Q: What does rev-vdW-DF2 give for tmm adsorbed on Ru/Si-terminated CsCl-type RuSi(110) (tmm: trimethylenemethane)?
A: The shortest bond from adsorbate C to surface Ru is 2.26 Å, the shortest bond from adsorbate C to surface Si is 1.95 Å and the longest C-C bond length within the adsorbate is 1.48 Å.

Task: estimate the rev-vdW-DF2 result for CH$_{2}$(ads) on CH$_{3}$-precovered Ru(0001) with a CH$_{3}$ areal density of 6.9 × 10^14 cm⁻² (slab area 1.02 × 10⁻¹⁴ cm² per cell).
Answer: shortest bond from adsorbate C to surface Ru 2.06 Å, shortest bond from adsorbate H to surface Ru 1.78 Å and longest C-H bond length within the adsorbate 1.24 Å

Task: estimate the rev-vdW-DF2 result for trifluoroacetylacetone (enol) adsorbed on bare RuAl(110) (not dissociated, surface concentration 1.00E14 cm-2).
Answer: shortest bond from adsorbate C to surface Ru 2.15 Å